Formula & Method & Remark & Result \\
\hline
ZnO-In$_2$O$_3$-HfO$_2$ glass (24.2 mol% In$_2$O$_3$ and 18.6 mol% HfO$_2$, balance ZnO) & r2SCAN+rVV10 & a learned potential made the glass & density 6.888 g cm⁻³; modulus of elasticity in tension 107.254 GPa; ⟨CN_cation⟩ 5.065; mean bond distance 2.081 Å; energy of formation ΔE$_f$ -2.048 eV per atom \\
Al$_2$O$_3$-SiO$_2$-Y$_2$O$_3$ glass (34.5 mol% Al$_2$O$_3$ and 9.4 mol% Y$_2$O$_3$, balance SiO$_2$) & a learned potential & - & density 2.948 g cm⁻³; total atom concentration 76.466 atoms/nm³; ⟨CN_cation⟩ 4.495 \\